Simulation summary

With vdW-DF3-opt1, we obtain for Sc₂YGaN₄ (space group R3m, no. 160) a V/N of 11.6 A^3/atom.